Relaxed structures from a DFT study of the reaction SiH3N(CH3)2* → N(CH3)2* + SiH3* on Si-terminated NbSi2(10-12) precovered with 3.9 N(CH3)2 per nm²

They can include metastable forms and reference structures, such as a clean host or a free molecule. Learned potentials proposed many of the starting structures, and made any amorphous part.

A slab (C12H36N6Nb27Si60), relaxed in rev-vdW-DF2 with the first 45 atoms held:
141
Lattice="14.3393 0 0 -4.658 10.7008 0 0 0 25" pbc="T T F"
Si 10.837 1.617 6
Si 6.56 2.243 6.037
Si -0.275 5.184 6
Si 9.787 5.81 6.037
Si 2.952 8.751 6
Si -1.325 9.377 6.037
Si 13.782 0.504 6.487
Si 2.67 4.071 6.487
Si 5.897 7.638 6.487
Nb 8.364 0.541 6.881
Si 4.105 1.081 6.863
Nb 11.592 4.108 6.881
Si 7.332 4.648 6.863
Nb 0.479 7.674 6.881
Si 10.559 8.215 6.863
Nb 0.284 2.986 7.313
Nb 3.511 6.553 7.313
Nb 6.738 10.12 7.313
Nb 1.702 0.082 7.744
Nb 4.929 3.648 7.744
Nb 8.156 7.215 7.744
Si 9.119 3.031 7.763
Si -1.993 6.598 7.763
Si 1.234 10.165 7.763
Si 12.238 1.901 8.138
Si 1.126 5.468 8.138
Si 4.353 9.035 8.138
Si 6.803 2.023 8.588
Si 2.526 2.649 8.626
Si 10.03 5.59 8.588
Si 5.753 6.216 8.626
Si -1.082 9.157 8.588
Si 8.981 9.783 8.626
Si 9.748 0.911 9.076
Si -1.364 4.478 9.076
Si 1.863 8.045 9.076
Nb 4.331 0.947 9.47
Si 0.071 1.487 9.451
Nb 7.558 4.514 9.47
Si 3.298 5.054 9.451
Nb 10.785 8.081 9.47
Si 6.525 8.621 9.451
Nb 10.589 3.393 9.901
Nb -0.523 6.96 9.901
Nb 2.704 10.526 9.901
Nb 12.008 0.497 10.315
Nb 0.899 4.059 10.297
Si 8.327 7.008 10.306
Nb 4.125 7.628 10.286
Si -2.805 10.557 10.303
Si 5.097 3.443 10.353
Si 8.206 2.321 10.718
Si 11.45 5.862 10.706
Si 0.344 9.441 10.687
Si 1.723 6.628 11.136
Si 4.947 10.179 11.147
Si 12.861 3.12 11.152
Si 9.196 9.56 11.225
Si 2.724 2.451 11.339
Si 5.923 5.994 11.3
Si 8.926 4.912 11.726
Si -2.186 8.464 11.682
Si 5.735 1.328 11.815
Nb 0.314 1.365 12.041
Nb 3.508 4.977 12.023
Nb 6.755 8.514 12.002
Si 10.513 1.843 12.166
Si -0.659 5.439 12.223
Si 2.524 9.021 12.226
Nb 3.34 0.174 12.347
Nb 9.817 7.34 12.386
Nb 6.603 3.786 12.456
Nb 8.053 0.827 12.829
Nb 0.072 7.982 12.759
Si 12.246 0.159 12.921
Si 1.158 3.859 12.898
Nb 11.185 4.442 12.901
Si 4.329 7.467 12.872
Si 7.48 6.341 13.168
Si -3.68 9.765 13.192
Si 4.261 2.736 13.308
Si 8.978 3.186 13.447
Si 12.77 2.42 13.457
Si -2.205 6.887 13.572
Si 0.974 10.276 13.638
Si 1.83 6.295 13.716
Si 5.216 9.823 13.769
N 6.954 5.431 14.648
H 4.842 5.692 14.8
H 8.106 0.493 14.947
N 12.207 3.376 14.882
N 3.973 2.415 15.019
H -0.494 4.726 15.035
H 2.87 0.581 15.119
H 10.694 1.914 15.245
H 1.878 2.055 15.163
H 8.989 5.084 15.203
H 6.98 1.897 15.26
C 5.758 5.959 15.34
N 1.395 10.662 15.296
N 1.759 6.066 15.449
H 5.807 7.057 15.426
H 7.612 9.745 15.45
C 7.18 0.846 15.508
C 2.844 1.627 15.492
H 2.862 4.305 15.508
N 5.513 9.53 15.491
H 5.655 3.513 15.582
C -1.204 4.194 15.681
C 8.017 5.299 15.667
H 0.577 7.774 15.671
C 11.319 2.627 15.8
H 3.477 9.065 15.811
C 4.844 2.942 16.052
C 2.376 5.003 16.197
H 8.116 6.239 16.244
C 6.8 9.524 16.158
H -0.22 9.652 16.166
H 10.664 3.333 16.338
H -1.781 4.935 16.259
C 1.047 6.998 16.291
H -0.637 3.557 16.387
H 7.771 4.48 16.366
H 5.703 5.535 16.354
C 4.426 9.124 16.366
H 11.924 2.068 16.538
C 0.643 10.261 16.472
H 7.544 0.808 16.55
H 2.843 1.58 16.593
H 7.016 8.537 16.619
H 5.307 2.146 16.652
H 4.312 3.603 16.759
H 1.627 4.442 16.793
H 4.615 8.123 16.805
H 3.126 5.401 16.911
H 0.246 6.493 16.868
H 4.909 0.415 17.048
H 1.729 7.48 17.02
H 6.832 10.277 16.971
H 1.268 9.661 17.159
H 4.3 9.826 17.215
